DFT results

Compound; Symmetry; Functional; Remark; Result
Al3 N7 Ti8; R-3m; DFT (r2SCAN); -; net magnetization 0.00 μB/atom
Ge1 O4 Pd1 Rb2; P-1; DFT (r2SCAN); -; formation enthalpy -1.46 eV per atom
CaGa2Se2S2; Cccm; r2SCANh; -; V/N 23.9 Å³ per atom
Ga1 Mn1; Pnma; DFT (r2SCAN); -; bulk modulus K 87 GPa
AgZn6AlTe2S6; Cm; the study of doping limits (r2SCAN, against HSE06's band edges); -; "p-type dopability limit above the valence band edge 1.01 eV; E_CBM − E_pin for n-type doping 1.14 eV; min(n-type doping limit below CBM, p-type doping limit above VBM) 1.01 eV"
Al1 Cu1 P4; P21/c; a learned potential, on slabs that it relaxed and DFT didn't; -; "Wulff-averaged surface energy from slabs optimized by a machine learning interatomic potential without DFT relaxation 0.86 J/m2; relative area of the predominant {hkl} family on the equilibrium crystal shape (ECS), from MLIP-optimized slabs without DFT reoptimization 31 %; flatness of the equilibrium crystal shape from slabs relaxed with a machine-learning potential rather than DFT 1.32; Wulff shape elongation (MLIP-relaxed slabs, no DFT relaxation) 1.07; Wulff particle sphericity Ψ (surface slabs relaxed by a machine-learning force field, not DFT) 0.91"
Mn6Fe4Ge5Si; Amm2; DFT (r2SCAN); -; "ρ 7.30 g cm⁻³; formation energy with respect to competing phases 21 meV per atom; cohesive energy 4.06 eV per atom; Fermi-level density of states 0.47 per eV per atom"
O9 Ti4 V2(01-12) surface; P-3c1; DFT (r2SCAN); on (01−12), next to O and V; "dissociative adsorption barrier of gas-phase H2 (r2SCAN) 0.43 eV; r2SCAN H2* dissociation barrier 0.76 eV; energy of the H2 dissociation transition state with the r2SCAN functional 0.43 eV; r2SCAN dissociative adsorption energy of H2 (adjacent fragments) 0.32 eV"
Ge1 Mg1 Ni2; Pnma; DFT (r2SCAN); -; V/N 13.9 Å³ per atom
spinel CoCr2O4(311) surface; Fd-3m; DFT (r2SCAN); may be polar; surface energy per unit area 1.90 J/m2
As3 P8 Rh20; P4/mmm; DFT (r2SCAN); -; formation enthalpy -0.74 eV per atom
LiBa2Sr2AgSc2HfO8Te2; I-4m2; DFT (r2SCAN); -; "ρ 6.12 g cm⁻³; formation energy with respect to competing phases 33 meV per atom; cohesive energy 5.78 eV per atom"